{"formula": "CF2Sc2", "sg": "P-3m1, no. 164", "xc": "HSE06 hybrid DFT", "computed bandgap [eV]": 1.85}
{"formula": "TiP-type AsHf", "xc": "r2SCAN meta-GGA", "computed bandgap [eV]": 0.00}
{"formula": "PdGe2", "sg": "Pnnm", "xc": "r2SCAN meta-GGA", "computed bandgap [eV]": 0.00}
{"formula": "Ag3VO4", "sg": "P21/m", "xc": "HSE06 hybrid DFT", "computed bandgap [eV]": 2.38}
{"formula": "Ge2S3F2", "sg": "C2221", "xc": "r2SCAN+rVV10", "computed bandgap [eV]": 3.05}
{"formula": "stannite Ag2S4SiZn", "xc": "HSE06 hybrid DFT", "computed bandgap [eV]": 2.40, "experiment": "Ag2S4SiZn (monoclinic, Pc): band gap 3.28 eV (direct)"}
{"formula": "Sr3CaH6F2", "sg": "Pm", "xc": "r2SCAN meta-GGA", "computed bandgap [eV]": 4.05}
{"formula": "PSe3Y", "sg": "P21, no. 4", "xc": "r2SCAN+rVV10", "computed bandgap [eV]": 1.26}
{"formula": "MoO6Ra2Th", "sg": "Fm-3m, no. 225", "xc": "HSE06 hybrid DFT", "computed bandgap [eV]": 1.20}
{"formula": "Al3CoFe", "sg": "P3m1, no. 156", "xc": "r2SCAN meta-GGA", "computed bandgap [eV]": 0.00}
{"formula": "Pt4CuSb3", "sg": "Ibam", "xc": "r2SCAN+rVV10", "computed bandgap [eV]": 0.00}
{"formula": "marcasite-type NiSe2", "sg": "Pnnm", "xc": "r2SCAN+rVV10", "computed bandgap [eV]": 0.15}
{"formula": "AsIn2PTe4Zn4", "sg": "Pmm2, no. 25", "xc": "r2SCAN+rVV10", "computed bandgap [eV]": 1.23}
{"formula": "Ti4MnInGa2", "sg": "P4/mmm", "xc": "r2SCAN meta-GGA", "computed bandgap [eV]": 0.00}
{"formula": "O4RuTi", "sg": "I41md, no. 109", "xc": "r2SCANh", "computed bandgap [eV]": 0.98}
{"formula": "germanium selenide", "sg": "Pmn21, no. 31", "xc": "HSE06 hybrid DFT", "computed bandgap [eV]": 0.81, "experiment": "GeSe (Pnma): band gap 1.08 eV (indirect)"}
{"formula": "HgMnS2", "sg": "Pna21, no. 33", "xc": "r2SCAN meta-GGA", "computed bandgap [eV]": 1.23}
{"formula": "magnesium tellurite", "sg": "R-3, no. 148", "xc": "r2SCAN meta-GGA", "computed bandgap [eV]": 3.89}
{"formula": "CMnMo", "sg": "Pmn21, no. 31", "xc": "r2SCAN meta-GGA", "computed bandgap [eV]": 0.00}
{"formula": "InSi", "sg": "P-1, no. 2", "xc": "r2SCAN meta-GGA", "computed bandgap [eV]": 0.00}
{"formula": "Cs2BaMo2O8", "sg": "R-3m", "xc": "r2SCAN+U", "computed bandgap [eV]": 5.03}
{"formula": "Li2MgO6Tc2", "sg": "P21, no. 4", "xc": "r2SCAN meta-GGA", "computed bandgap [eV]": 1.83}
{"formula": "Ca3HfO5", "sg": "C2/m, no. 12", "xc": "r2SCAN meta-GGA", "computed bandgap [eV]": 4.52}
{"formula": "SSe2Zr", "sg": "Pnma, no. 62", "xc": "HSE06 hybrid DFT", "computed bandgap [eV]": 1.32}